First-principles data

Calculations on RhBO3 (space group C2/c) with DFT-r2SCAN yield a calculated density of 5.93 g/cm3, an energy above the lowest-energy combination of other phases of 179 meV atom⁻¹ and an atomisation energy per atom of 5.61 eV/atom.
With r2SCAN+D4, we obtain for antimony telluride iodide (SbTeI) (space group R3m) a calculated density of 5.58 g/cm3. Experimentally, SbTeI (Pnma) has a density of 5.96 g/cm³ (298 K, X-ray).
With r2SCAN+D4, we obtain for Hg(OH)F (space group P212121) a calculated density of 7.80 g/cm3 and an energy above the lowest-energy combination of other phases of -22 meV atom⁻¹.
With r2SCAN+rVV10, we obtain for Cs2KSc3Hf2S10 (space group C2/m) a calculated density of 3.88 g/cm3, an energy above the lowest-energy combination of other phases of -1 meV atom⁻¹ and an atomisation energy per atom of 5.31 eV/atom.
Calculations on tolbachite (CuCl2) (space group C2/m) with r2SCAN+rVV10 yield a calculated density of 3.51 g/cm3, an energy above the lowest-energy combination of other phases of -157 meV atom⁻¹ and an atomisation energy per atom of 3.06 eV/atom. In experiments on it, the density is 3.4 g/cm³ (tolbachite) and the cohesive energy is 2.85 eV per atom (heats of formation).
With DFT-r2SCAN, we obtain for Ca3ZnN4 (space group P4/mmm) a calculated density of 3.27 g/cm3, an atomisation energy per atom of 4.04 eV/atom and a N(E_F) of 0.306 per eV per atom.
With r2SCAN+rVV10, we obtain for Rb2ZrS3 (space group Cmcm) a calculated density of 3.26 g/cm3, an energy above the lowest-energy combination of other phases of -73 meV atom⁻¹ and an atomisation energy per atom of 4.55 eV/atom.
With DFT-r2SCAN, we obtain for LuGaF6 (space group R-3) a calculated density of 5.14 g/cm3 and an atomisation energy per atom of 5.18 eV/atom.
With r2SCAN+rVV10, we obtain for barium zirconium trisilicate (BaZrSi3O9) (space group P-6c2) a calculated density of 3.82 g/cm3, an energy above the lowest-energy combination of other phases of 0 meV atom⁻¹ and an atomisation energy per atom of 6.78 eV/atom. Experimentally, it has a density of 3.82 g/cm³ (bazirite, natural mineral).
With r2SCAN+rVV10, we obtain for NaBaBi (space group P63/mmc) a calculated density of 5.51 g/cm3, an energy above the lowest-energy combination of other phases of 113 meV atom⁻¹, an atomisation energy per atom of 2.83 eV/atom and a N(E_F) of 0.01 per eV per atom.
With DFT-r2SCAN, we obtain for Dy2OS2 (space group Pnma) a calculated density of 6.79 g/cm3 and an energy above the lowest-energy combination of other phases of 12 meV atom⁻¹.
With DFT-r2SCAN, we obtain for Li2Ni6Sn7 (space group P3m1) a calculated density of 7.87 g/cm3, an atomisation energy per atom of 3.79 eV/atom and a N(E_F) of 0.388 per eV per atom.
Calculations on LaBiNb2O8 (space group C2) with DFT-r2SCAN yield a calculated density of 6.77 g/cm3, an energy above the lowest-energy combination of other phases of 11 meV atom⁻¹ and an atomisation energy per atom of 6.34 eV/atom.
With rev-vdW-DF2, we obtain for LiAl(CN2)2 (space group C2/m) a calculated density of 2.41 g/cm3 and an energy above the lowest-energy combination of other phases of 34 meV atom⁻¹.
With r2SCAN+rVV10, we obtain for Tl2PdSe2 (space group Pbam) a calculated density of 8.82 g/cm3, an energy above the lowest-energy combination of other phases of -4 meV atom⁻¹ and an atomisation energy per atom of 3.34 eV/atom.
Calculations on NaAsTe2 (space group R-3m) with r2SCAN+rVV10 yield a calculated density of 5.21 g/cm3, an energy above the lowest-energy combination of other phases of 40 meV atom⁻¹ and an atomisation energy per atom of 2.71 eV/atom.